First-principles data

1. antiferrodistortive O3SrTi, silver incorporated on the titanium sublattice, charge -1, spin 1, about C1 symmetry, nucleus: Sr with 12 O at 2.60 to 2.98 Å, 3.37 Å from the atom with the most spin, mean of 4 alike: PBEsol on HSE06 geometries (remark: some of the distortion may be the host's own) quadrupole coupling eQVzz/h of ⁸⁷Sr -7.79 MHz, net spin on the atom (in its Voronoi cell) -0.002 electrons
2. monoclinic HfO2 (#14), copper in an interstitial position adjacent to strontium incorporated on the hafnium sublattice, charge +2, spin 1/2, about C1 symmetry, nucleus: Sr with 7 O at 2.28 to 2.53 Å, part of the defect, 2.37 Å from the atom with the most spin: r2SCAN on HSE06 geometries quadrupole coupling eQVzz/h of ⁸⁷Sr -87.9 MHz, net spin on the atom (in its Voronoi cell) 0.018 electrons